Simulation summary

[rev-vdW-DF2] MoF6 on Ir(111) with one fcc-hollow O per four surface Ir atoms in a (2×2) arrangement, coverage 0.98 per nm², intact (remark: partly dissociated, with a bond stretched by over 18%; a bond of the surface opens): shortest Mo(adsorbate)-O(surface) bond length = 1.78 Å
[r2SCAN+rVV10] MoOCl4/α-quartz SiO2(0001), geminal silanol density 9.7 nm⁻², coverage 0.70 per nm², intact: shortest Mo(adsorbate)-O(surface) bond length = 2.47 Å, d_min(H···Cl) for O-H···Cl hydrogen bonds donated by the surface = 2.23 Å, largest change in Mo–Cl bond distance upon adsorption = 0.061 Å, largest change in Mo–O bond distance upon adsorption = 0.000 Å
[r2SCAN+rVV10] MoOCl4 adsorbed on hydroxylated anatase TiO2(001), with 4.7 terminal OH per nm², coverage 0.78 per nm², intact (remark: the real surface's reconstruction is left out): shortest Mo(adsorbate)-O(surface) bond length = 2.35 Å, d_min(H···Cl) for O-H···Cl hydrogen bonds donated by the surface = 2.53 Å, largest change in Mo–Cl bond distance upon adsorption = 0.052 Å, largest change in Mo–O bond distance upon adsorption = 0.003 Å
[r2SCAN+rVV10] MoCl5/rutile SnO2(110), hydroxylated (terminal OH: 4.7 nm⁻², bridging OH: 4.7 nm⁻²), coverage 0.78 per nm², intact: shortest Mo(adsorbate)-O(surface) bond length = 2.08 Å, d_min(H···Cl) for O-H···Cl hydrogen bonds donated by the surface = 2.23 Å, largest change in Mo–Cl bond distance upon adsorption = 0.114 Å
[vdW-DF2] MoF6 on Ru(0001) precovered with 0.25 ML O in hcp sites, (2×2) cell, coverage 0.99 per nm², intact (remark: partly dissociated, with a bond stretched by over 18%): shortest Mo(adsorbate)-O(surface) bond length = 2.19 Å